Simulation summary

Task: estimate the LDA result for a sheet of AgAs2BiSe6 (on the lattice of AgP2BiSe6) (remark: doubtful).
Answer: ionization potential (IP) 5.8 eV

Q: What does r2SCAN give for a sheet of Sn3TeSeS4 (remark: doubtful)?
A: The ionization potential (IP) is 6.3 eV.

Q: What does HSE06 give for a sheet of CrOCl (+1% uniaxial strain in its plane, at right angles to a shortest lattice vector, other dimensions held)?
A: The ionization potential (IP) is 7.7 eV.

Task: estimate the MS2 result for an ultrathin sheet of HfZrTi2Se8 (uniaxial ΔL/L0 = +0.5% along the in-plane direction orthogonal to a shortest lattice vector).
Answer: ionization potential (IP) 5.5 eV

Task: estimate the r2SCAN result for a sheet of TiS2.
Answer: ionization potential (IP) 6.1 eV

Q: What does LDA give for an ultrathin sheet of Ge2S3Se?
A: The ionization potential (IP) is 6.1 eV.

Q: What does r2SCAN give for a sheet of PbI2 (+0.5% biaxial strain in its plane)?
A: The ionization potential (IP) is 6.7 eV.

Task: estimate the HSE06@PBE result for an ultrathin sheet of BiOBr (lattice fixed to that of BiOCl).
Answer: ionization potential (IP) 7.8 eV

Task: estimate the LDA result for a sheet of Sn4Se3Te.
Answer: ionization potential (IP) 4.6 eV

Task: estimate the LDA result for a sheet of SnS2.
Answer: ionization potential (IP) 6.9 eV

Q: What does PBEsol give for an ultrathin sheet of CdI2?
A: The ionization potential (IP) is 6.3 eV.

Task: estimate the HSE06 result for a sheet of CoCrS2Br2 (+1% uniaxial strain along a shortest lattice vector).
Answer: ionization potential (IP) 6.6 eV

Q: What does PBEsol give for an ultrathin sheet of USbAsO6 (biaxially strained in plane by +3%) (remark: doubtful)?
A: The ionization potential (IP) is 6.4 eV.

Task: estimate the r2SCAN result for an ultrathin sheet of Ge2Bi2Se5.
Answer: ionization potential (IP) 5.6 eV

Q: What does PBEsol give for a sheet of Mo2S2SeTe (remark: doubtful)?
A: The ionization potential (IP) is 5.7 eV.

Task: estimate the PBEsol result for an ultrathin sheet of ZrSe3.
Answer: ionization potential (IP) 5.2 eV

Q: What does HSE12s give for a sheet of SnMoS4?
A: The ionization potential (IP) is 6.1 eV.

Task: estimate the PBEsol result for an ultrathin sheet of Hg6TeS3Se2 (remark: doubtful).
Answer: ionization potential (IP) 5.2 eV

Q: What does PBEsol give for a sheet of GeBiSbTe4 (+3.6% biaxial strain in its plane) (remark: doubtful)?
A: The ionization potential (IP) is 5.4 eV.

Q: What does LDA give for an ultrathin sheet of Ge2SeTe (biaxially strained in plane by -1.5%) (remark: doubtful)?
A: The ionization potential (IP) is 4.1 eV.

Q: What does LDA give for a sheet of WS2 (+1% biaxial strain in its plane)?
A: The ionization potential (IP) is 6.0 eV.

Task: estimate the HSE06 result for a sheet of PuBr3.
Answer: ionization potential (IP) 6.6 eV

Q: What does HSE06@PBE give for an ultrathin sheet of As4S3Te3 (biaxially strained in plane by +1.5%) (remark: doubtful)?
A: The ionization potential (IP) is 6.2 eV.

Q: What does r2SCAN give for an ultrathin sheet of ScSbSe3 (remark: doubtful)?
A: The ionization potential (IP) is 6.5 eV.

Task: estimate the LDA result for a sheet of Sn2PtS6.
Answer: ionization potential (IP) 6.5 eV

Task: estimate the HSEsol result for an ultrathin sheet of InSiTe3 (biaxially strained in plane by +1.5%).
Answer: ionization potential (IP) 5.8 eV

Task: estimate the PBEsol result for a sheet of WMoO6 (-0.8% biaxial strain in its plane) (remark: doubtful).
Answer: ionization potential (IP) 8.2 eV

Task: estimate the HSE06 result for an ultrathin sheet of VOCl (biaxially strained in plane by +1.2%) (remark: doubtful: this k-mesh is coarse for a metal).
Answer: ionization potential (IP) 7.3 eV

Task: estimate the r2SCAN result for a sheet of VCl3.
Answer: ionization potential (IP) 6.6 eV

Task: estimate the LDA result for an ultrathin sheet of Sn2SeTe (biaxially strained in plane by +2%).
Answer: ionization potential (IP) 4.8 eV

Task: estimate the r2SCAN result for an ultrathin sheet of PtO2.
Answer: ionization potential (IP) 7.3 eV

Q: What does r2SCAN give for an ultrathin sheet of ScGeBiTe4 (remark: doubtful)?
A: The ionization potential (IP) is 6.0 eV.